compound; space group; case; method; remark; surface energy [J/m2]; measured
AlLiSi2Y; Imm2, No. 44; (100)-oriented surface, 4.0 Å thin film; PET-OMat-S (machine-learned potential); -; 0.88; -
AgAl; R-3m; (11-20) surface, 8.8 Å film; EAM (force field); -; 1.12; -
MgSiO3; C2/m; (100) surface, 6.2 Å film; SevenNet-l3i5 (machine-learned potential); -; 0.12; -
B2 ruthenium monoaluminide; -; (110)-oriented surface, 8.4 Å thin film; LDA; doubtful: it includes the strain energy of another functional's geometry; 2.64; -
O3-NaO2Ti; -; (11-20)-oriented surface, 7.5 Å thin film; GGA-PBE; -; 0.99; -
CN2NbTa2; Amm2, No. 38; (010)-oriented surface, 18.5 Å thin film; LDA; doubtful: it includes the strain energy of another functional's geometry; 3.78; -
vanadium mononitride; F-43m, No. 216; (110)-oriented surface, 13.8 Å thin film; GGA-PBE; -; 1.41; -
elemental bismuth-I; -; (0001)-oriented surface, 19.2 Å thin film; WC; doubtful: it includes the strain energy of another functional's geometry; 0.28; Bi (phase not stated): mean surface energy 0.55 J/m² (523 K)
N5Sc3Y2; I4/mmm, No. 139; (110)-oriented surface, 7.0 Å thin film; GGA-PBEsol; -; 1.10; -
GeSiO4; P21; (100) surface, 4.3 Å film; r²SCAN; -; 0.57; -
NiAs-type VP; P63/mmc; (10-10) surface, 8.0 Å film; GGA-PBEsol; -; 1.90; -
PdPtSi2Ti2; Pmn21, No. 31; (100)-oriented surface, 3.8 Å thin film; r²SCAN; -; 2.14; -
α-PbO2-type germanium oxide; Pbcn, No. 60; (100)-oriented surface, 6.5 Å thin film; MACE-MPA-0+D3(BJ) (machine-learned potential); -; 1.86; -
LaSbTe; P4/nmm, No. 129; (100)-oriented surface, 6.5 Å thin film; GGA-PBE; doubtful: it includes the strain energy of another functional's geometry; 0.84; -
Al4AsSb3; R3m, No. 160; (11-20)-oriented surface, 6.4 Å thin film; r²SCAN; -; 0.69; -
hexagonal iron monogermanide; P6/mmm, No. 191; (10-10)-oriented surface, 5.7 Å thin film; LDA; doubtful: it includes the strain energy of another functional's geometry; 2.24; -
PbCl2-type ytterbium(II) hydride; -; (110)-oriented surface, 8.9 Å thin film; MACE-MPA-0+D3(BJ) (machine-learned potential); -; 1.34; -
LiNiOS; R3m, No. 160; (11-20)-oriented surface, 6.1 Å thin film; GGA-PBEsol; -; 0.86; -
Heusler Fe2SnTi; -; (110)-oriented surface, 8.4 Å thin film; r²SCAN; doubtful: it includes the strain energy of another functional's geometry; 2.34; -
BiSeCl; Pnma; (001) surface, 7.8 Å film; GGA-PBE; -; 0.07; -
O3-type sodium thiochromite; -; (11-20)-oriented surface, 7.1 Å thin film; GGA-PBEsol; -; 0.88; -
CSi3; P3m1, No. 156; (11-20)-oriented surface, 10.1 Å thin film; MEAM (force field); -; 2.20; -
AlCu2O4Sc; C2/m, No. 12; (010)-oriented surface, 7.6 Å thin film; GGA-PBEsol; -; 1.07; -
PdAgCuIn; P3m1; (11-20) surface, 9.1 Å film; PW91; doubtful: it includes the strain energy of another functional's geometry; 0.75; -
Ge2HfPt; Pmn21, No. 31; (100)-oriented surface, 5.8 Å thin film; r²SCAN; doubtful: it includes the strain energy of another functional's geometry; 1.47; -
O5TaV; P21/m, No. 11; (010)-oriented surface, 5.6 Å thin film; r2SCAN+rVV10; -; 0.75; -
γ-MoC; P-6m2; (11-20) surface, 10.1 Å film; GGA-PBEsol; -; 3.76; -
Pb3Se2Te; C2/m, No. 12; (010)-oriented surface, 6.7 Å thin film; r²SCAN; doubtful: it includes the strain energy of another functional's geometry; 0.54; -
potassium bismuth disulfide; P4/mmm, No. 123; (110)-oriented surface, 8.9 Å thin film; SevenNet-0 (machine-learned potential); -; 0.01; -
low quartz (silicon dioxide); -; (0001)-oriented surface, 5.5 Å thin film; BKS (force field); -; 3.59; SiO2 (quartz, P3121): mean surface energy 0.78 J/m² (powder)
ZrTiN; Pmn21; (100) surface, 7.9 Å film; GGA-PBEsol; doubtful: it includes the strain energy of another functional's geometry; 2.62; -
orthorhombic copper germanium selenide; -; (100)-oriented surface, 8.0 Å thin film; r²SCAN; doubtful: it includes the strain energy of another functional's geometry; 0.33; -